crystal	space group	system	observed	theory	remark	result
diamond cubic Si	Fd-3m	(111) surface, 18.8 Å film, hydrogen-capped	bulk Si (crystalline silicon, Fd-3m): smallest direct gap = 3.35 eV (E0' transition)	HSEsol	-	computed minimum vertical band gap 2.314 eV
L10 PdPt(101)	-	6.7 Å film	-	DFT-PBE	-	WF 5.48 eV
Ga2AlP2Sb	P3m1	-	-	DFT-PBEsol	-	lowest ω_opt(Γ) (< 0 if imaginary) 49.79 cm⁻¹
HfNbN2	P-6m2	-	-	PET-MAD-S 1.6 (machine-learned potential)	-	Voigt–Reuss–Hill shear modulus 181.7 GPa; E_VRH 434.7 GPa; elastic tensor component C11 487.3 GPa; elastic tensor component C12 138.8 GPa; elastic tensor component C13 83.46 GPa; elastic tensor component C33 557.5 GPa
aluminum arsenide(110)	-	10.1 Å film	AlAs (F-43m): ionisation energy = 6 eV	HSE06@PBE	-	ionization energy 5.73 eV
Fe4CoPtNi2	P4/mmm	Zn on the Ni site (Zn_Ni) (next to 8 Fe and 4 Pt), 1 in 8	-	DFT-r2SCAN	doubtful: it includes the strain energy of another functional's geometry	energy of substitution -0.01 eV
ordered Ga0.125Al0.875N	Cmmm	Pb on the Al site (Pb_Al) (site 1 of 4), 1 in 14	-	DFT-PBEsol	-	unit-cell parameter a 5.873 Å; cell parameter along the b axis 8.321 Å; c-axis length 5.864 Å; ⟨dNN⟩ (dopant site, 6-fold coordination) 2.264 Å; change in average atomic volume 6.325 %
MgZn4S5	I-4	(100) surface, 8.6 Å film	-	MACE-MPA-0 (machine-learned potential)	-	γ_surf 0.84 J/m^2